DFT results

When Eu₂In (space group No. 62) is calculated with r2SCAN, the maximum spin moment within an atomic sphere is 7.02 μB and the energy change from the most favourable altermagnetic order to the most favourable competing order is -24 meV per magnetic atom.
We ran r2SCAN+U on NiAu2GaO6 (space group C2/c) and found that its maximum spin moment within an atomic sphere is 1.00 μB.